Simulation summary

compound  symmetry  case  theory  remark  result
gaseous SO(OH)2  -  name: sulfurous acid  B2GP-PLYP-D3(BJ)//ωB97X-D3(BJ)  not checked against measurements  adiabatic electron affinity EA_ad (anion fragments into a weakly bound complex) 2.03 eV; anion vertical detachment energy (anion consists of loosely bound fragments) 2.09 eV
a-InGaZnO4 at a low density of 5.24 g/cm³  -  O atom (bonded to 3 Ga at 1.85 to 1.91 Å), melt-quench model no. 7, without defects  DFT (r2SCAN)  such values missed their lab check; a learned potential made the glass  ¹⁷O quadrupolar coupling constant C_Q 6.43 MHz; ηQ 0.14
O adsorbed on clean W(110), coverage 14.2 nm⁻²  -  0.85 nm² surface cell  rev-vdW-DF2//r2SCAN+rVV10  r2SCAN+rVV10 missed its lab check on level shifts  Φ 6.50 eV; work function shift with respect to the unmodified surface 1.50 eV
isolated Al adatom at the A step of stepped Ru(0001) (square microfacet)  -  -  transition-state theory on RPBE with PBEsol's prefactor  the same calculation in r2SCAN+rVV10 missed its lab check on barriers  adatom jump rate per path on the terrace at 25 °C 3.1e+09 s⁻¹; adatom jump rate per path on the terrace at 100 °C 1.3e+10 s⁻¹; adatom jump rate per path on the terrace at 250 °C 6.6e+10 s⁻¹; adatom jump rate per path on the terrace at 400 °C 1.6e+11 s⁻¹
beta-gallium(III) oxide  #12  interstitial oxygen, charge state 0, at the O site coordinated by 3 Ga at 1.84–1.94 Å  DFT (r2SCAN)  -  Bader charge on a single O atom at 0.0 Å from the defect centre -0.68 e; Bader charge on a single O atom at 1.4 Å from the defect centre -0.75 e; Bader charge on a single Ga atom at 1.9 Å from the defect centre 1.98 e; Bader charge on a single Ga atom at 2.4 Å from the defect centre 1.94 e; Bader charge on a single Ga atom at 2.5 Å from the defect centre 1.93 e; average Bader charge of 2 O atoms 2.5 Å from the defect center -1.29 e
zinc-blende SiGe  F-43m  interstitial Zn, an ordered alloy, net spin 0 μB at charge +2 and 1 μB at charge +1  hybrid DFT (HSE06)  -  generalised configuration coordinate offset ΔQ between the +2 and +1 charge states 0.42 amu^½ Å; maximum ionic displacement between the +2 and +1 charge states 0.01 Å
zinc-blende GaAs  F-43m  N on As's site next to a vacancy of Ga, charge -2, spin 1/2, about C1 symmetry, nucleus: As with 4 Ga at 2.45 to 2.50 Å, 4.16 Å from the atom with the most spin  r2SCAN on HSE06 geometries  the isotropic part lacks core polarization; in a test radical the isotropic part was over 25% off the all-electron value  A_iso(⁷⁵As) 28.5 MHz; ⁷⁵As anisotropic hyperfine constant b (A∥ = a + 2b) 16.7 MHz
SiO2 on (111) silicon  -  Si atom (bonded to 3 Si at 2.36 to 2.37 Å; 0.0 Å from the defect's centre; 0.4 Å into the Si from the interface) at a Si dangling bond (backed by three Si, a centre of the Pb family) (charge -1; 0.4 Å into the Si from the interface) in a stack  r2SCAN ΔSCF on HSE06 geometries  atoms' shifts narrowly missed their lab check; one small model of the interface; the frozen core made Si's shifts 12% too large in test molecules  Si 2p binding energy shift with respect to the same atom without the defect -1.52 eV
OH-terminated α-cristobalite SiO2(101) bearing 4.9 single Si–OH groups per square nanometer  -  Hf atom (bonded to 4 Br, and to 2 O of the surface) of intact adsorbed HfBr4, θ = 0.61 nm⁻²  r2SCAN on r2SCAN+rVV10 geometries  -  Bader charge on Hf in the ground state 2.33 e; Bader charge on core-ionised Hf, counting the hole's positive charge 2.25 e; adsorbate Bader electron gain in the core-hole state (overstates charge transfer) 0.17
hydroxylated (-111) surface of monoclinic ZrO2, with 4.5 bridging OH groups per nm²  -  reaction Ru(tmm)(CO)3 → Ru(tmm)(CO)2* + CO (Ru(tmm)(CO)3 = tricarbonyl(trimethylenemethane)ruthenium) at a full inhibitor layer of butylphosphonic acid (bound by BuPO3H2 + OH* → PC4H10O3* + H2O; 4.5 per nm²), less one molecule per cell,, 1.33 nm² supercell  r2SCAN+rVV10  not checked against measurements; a surface atom is drawn up, over an unknown barrier; from a constrained structure, not a true saddle; the reference layer relaxed to a lower form  apparent barrier (transition state vs. separated reactants) 5.69 eV; reaction barrier from the adsorbed state 6.28 eV; ΔETS = ETS(with inhibitor) − ETS(without inhibitor), best site on each surface 4.99 eV
clean (-111)-oriented monoclinic HfO2 surface  -  C atom (in C5HF6O2; bonded to 3 F and C; C-F 1.32 to 1.38 Å, C-C 1.53 Å) of reacted hexafluoroacetylacetone (enol) (split into C5HF6O2 (on Hf) and H (on O)), θ = 0.76 nm⁻²  r2SCAN on r2SCAN+rVV10 geometries  other products may be lower; less sure, as electrons probably drifted into a level that the hole pulls down  Bader charge on core-ionised C, counting the hole's positive charge 0.88 e; adsorbate Bader electron gain in the core-hole state (overstates charge transfer) 0.16
polar Pca2₁ Hf0.5Zr0.5O2 containing Al on 6.25% of cation sites together with compensating O-site vacancies on 1.56% of O sites  -  coherent with the (001) plane of the polar phase at -1% biaxial strain, in its own most stable orientation, one SQS supercell (Hf15Zr15Al2O63)  DFT (r2SCAN)  not checked against measurements  pseudocubic short-axis length 4.980 Å; middle pseudocubic lattice parameter 5.094 Å; maximum pseudocubic lattice parameter 5.208 Å
O_i defect in amorphous In-Ga oxide, cation ratio In:Ga = 2:1  -  peroxide dumbbell when relaxed at charge 0, O–In bonds of 2.10/2.12 Å at one end and 2.27/2.33 Å at the other, εF at CBM, vs. ½O2  hybrid DFT (HSE06)  a learned potential made the glass; not checked against measurements, and a related check on crystals missed; one site in one model  E_f (q = 0) 1.22 eV; E_f (q = -2) -0.29 eV
gas-phase reaction TeCl(NCO) → TeCl + NCO  -  -  ωB97M(2)//PBE0-D3(BJ)  not checked against measurements; spin-orbit coupling is treated only roughly  enthalpy of bond dissociation at 298 K 248.4 kJ/mol
unimolecular decomposition of Mg(SiH3)Cl(g) to Mg(SiH3)(g) and Cl(g)  -  -  PBE0-D3(BJ)//ωB97X-D3(BJ)  not checked against measurements  bond dissociation energy (BDE) at 0 K 4.71 eV
interstitial O near the interface of amorphous HfO2 on amorphous SiO2  -  0.3 Å into the amorphous HfO2 from interface 2, bonded to 2 O at charge +2, bonded to 1 Hf + 1 Si at charge -2  hybrid DFT (HSE06)  one site in one model; shallow levels aren't counted; includes a wider rearrangement of the stack; probably a metastable form; its depth differs with its charge  equilibrium charge state for EF = E_VBM of a-HfO2 2 e; defect charge state with the Fermi level at the conduction band edge of amorphous HfO2 -2 e
oxygen vacancy (V_O) close to the interface between amorphous SiO2 and amorphous InGaZnO4 (model 2)  -  6.6 Å into the amorphous InGaZnO4 from interface 1, total charge 0, reaction: the O vacancy + H2 → 2 H on its cations  HSE06 + transition-state theory with a kT/h prefactor  one path at one site in one model; not checked against measurements  common logarithm of the forward rate coefficient in s⁻¹, with zero-point correction, at 125 °C -2.1; common logarithm of the forward rate coefficient in s⁻¹, with zero-point correction, at 400 °C 4.3; base-10 logarithm of the reverse rate constant (s⁻¹) including zero-point energy at 125 °C -11.1; base-10 logarithm of the reverse rate constant (s⁻¹) including zero-point energy at 400 °C -1.1
rhombohedral Mg2Ni3P  #166  -  r2SCAN + Boltzmann transport  this method missed its lab check  λa at 295 K, electron mean free path from (ρλ)_a/ρph,a 6.51 nm; phonon-limited electron mean free path at 295 K along the c axis, calculated as ρλ divided by the phonon-limited resistivity 6.40 nm; a-axis electron mean free path at 295 K (current-weighted average) 7.63 nm; electron mean free path along [001], weighted by contribution to the current, at 295 K 6.97 nm
orthorhombic TaPd2  #71  -  r2SCAN with spin–orbit coupling  not checked against measurements  combined area of the spin-up and spin-down Fermi surfaces 31.5 Å⁻²; mean Fermi velocity vF 5.91 ×10⁵ m/s; g(EF), electronic density of states per atom at the Fermi level 0.573 states/(eV atom)
gas-phase reaction Al(CH3CH(CH2)CH3)Br2 → Al(CH3CH(CH2)CH3)Br + Br  -  -  CCSD(T)//PBE0-D3(BJ)  not checked against measurements  ΔH_298K of reaction 425.4 kJ/mol
hydroxyl-covered (0001) face of alpha-Al2O3 bearing 15.3 bridged OH groups per square nanometre  -  C atom (in C13H17HfO; bonded to 3 H and C; C-C 1.50 Å) of the adsorbed product of the step O-H* + Hf(MeCp)2Me(OMe) → O-Hf(MeCp)2(OMe)* + CH4, θ = 0.73 nm⁻²  PBEsol ΔSCF on r2SCAN+rVV10 geometries  not checked against measurements; the product may have lower forms  core-level C 1s binding-energy shift (relative to C bonded to 3 H and C in gaseous Hf(MeCp)2Me(OMe)) -1.22 eV
stack of monoclinic HfO2(010) between TiN(001) electrodes with 7.5 more O per nm²  -  at interface 1  DFT (r2SCAN)  one small model of the interface  number of Ti-O bonds per unit area across the electrode/oxide interface 22.5 per nm²; mean length of Ti-O bonds joining the electrode to the oxide 1.97 Å
Si(100)-(2×1):H with one H on each dimer atom  -  etch step Cl(g) → Cl (on its neighbour Si), with none of the surface's bonds parted (the first reaction of Cl• near the Si-Si back bond of (*Si)2SiCl2; once the site has reacted with 1 HCl), 1.18 nm² surface cell  r2SCAN+rVV10  this method missed its lab check on barriers; a barrierless path may exist; a structure isn't fully relaxed; another bond may react more easily; its electronic state is in doubt; semilocal DFT tends to lower or remove radicals' barriers; the etchant has already bound at the start; the saddle may be that of another motion  energy barrier from the start of the reaction path 0.10 eV
gas-phase reaction Ge(acnac)2 → Ge(acnac) + acnac  -  acnac: 4-methylamino-3-penten-2-onato  a collision-limit estimate on ωB97M(2)//PBE0-D3(BJ)  not checked against measurements  maximum possible log10 k∞ at 200 °C, k∞ in s⁻¹ -13.1; maximum possible log10 k∞ at 300 °C, k∞ in s⁻¹ -7.1; maximum possible log10 k∞ at 400 °C, k∞ in s⁻¹ -2.9